DFT results

1. bcc Mo Σ11 (113)[1-10] symmetric tilt grain boundary containing Cr, one segregated atom for every 0.99 nm² of boundary: RPBE (remark: only its sign in r2SCAN was checked against measurements) change in Griffith work of interfacial separation per solute atom (Rice-Wang, negative if embrittling), solute kept at the site where cleavage finds it 0.54 eV